{"formula": "reduced-density amorphous InGaZnO₄ (ρ = 5.53 g cm⁻³)", "case": "O atom (bonded to 3 In; 2.70 Å from the defect) at an O vacancy (charge +2; the missing O was bonded to 2 In and 1 Ga; nearest metals In at 2.5 Å, Ga at 3.0 Å, In at 3.0 Å, Zn at 3.1 Å and In at 3.3 Å)", "xc": "HSE06 on r2SCAN geometries", "remark": "such values missed their lab check; a learned potential made the glass", "nuclear quadrupole coupling constant C_Q of ¹⁷O [MHz]": 6.41}